crystal & symmetry & theory & volume per atom [Å3/atom] \\
\hline
Ca-Ag-Al compound Ca₃Ag₄Al₇ & C2/m & DFT (r2SCAN) & 20 \\